First-principles data

| Compound | Symmetry | Theory | Mean bond length at the Nb site for 12-fold coordination [Å] |
|---|---|---|---|
| Ir5VNb2 | Amm2, orthorhombic | r2SCAN | 2.769 |